With ωB97M-V//ωB97X-D3(BJ), we obtain for the breakup of the free La(SH)2⁻ ion into separated La(SH) and SH⁻ fragments (remark: not checked against measurements; a ground state's spin is unsure; spin-contaminated) a dissociation energy at 0 K of 2.77 eV.
Calculations on gas-phase elimination of an atomic hydrogen anion from HSO2⁻ to leave SO2 with ωB97M-V//ωB97X-D3(BJ) (remark: not checked against measurements) yield a dissociation energy at 0 K of 2.52 eV.
Calculations on the breakup of the free SiCl3(NH2)⁻ ion into separated SiCl3 and NH2⁻ fragments with ωB97M-V//ωB97X-D3(BJ) (remark: not checked against measurements) yield a dissociation energy at 0 K of 4.37 eV.
Calculations on the reaction Ir(CO)(PF3)⁺(g) → Ir(CO)(g) + PF3⁺(g) with ωB97M-V//ωB97X-D3(BJ) (remark: not checked against measurements; includes a large, rough spin-orbit shift) yield a dissociation energy at 0 K of 5.06 eV.
Calculations on gas-phase elimination of an atomic bromine anion from FeBr2(CO)4⁻ to leave FeBr(CO)4 with ωB97M-V//ωB97X-D3(BJ) (remark: not checked against measurements) yield a dissociation energy at 0 K of 1.20 eV.
With ωB97M-V//ωB97X-D3(BJ), we obtain for the gas-phase dissociation RuBr(CO)3⁺ → Ru(CO)3⁺ + Br (remark: not checked against measurements) a dissociation energy at 0 K of 2.24 eV.
With ωB97M-V//ωB97X-D3(BJ), we obtain for the gas-phase dissociation TiF4(PH3)⁻ (in loosely held pieces) → TiF3(PH3) + F⁻ (remark: not checked against measurements) a dissociation energy at 0 K of 3.74 eV.
Calculations on the gas-phase dissociation CH2CHO⁺ (rearranged) → HCO⁺ + CH2 (parent molecule: vinoxy radical) with ωB97M-V//ωB97X-D3(BJ) (remark: not checked against measurements) yield a dissociation energy at 0 K of 3.43 eV.
Calculations on the GeCl3 + Cl⁺ dissociation channel of isolated GeCl4⁺ with ωB97M-V//ωB97X-D3(BJ) (remark: not checked against measurements) yield a dissociation energy at 0 K of 5.42 eV.
Calculations on the gas-phase dissociation SiH2(NEt2)⁻ → SiH(NEt2) + H⁻ with ωB97M-V//ωB97X-D3(BJ) (remark: not checked against measurements) yield a dissociation energy at 0 K of 2.45 eV.
With ωB97M-V//ωB97X-D3(BJ), we obtain for gas-phase elimination of an atomic iodine anion from CHFI2⁻ to leave CHFI (remark: not checked against measurements) a dissociation energy at 0 K of 0.32 eV.
Calculations on the gas-phase dissociation TaCl4(OMe)⁺ → TaCl4 + OCH3⁺ (rearranged) with ωB97M-V//ωB97X-D3(BJ) (remark: not checked against measurements) yield a dissociation energy at 0 K of 1.33 eV.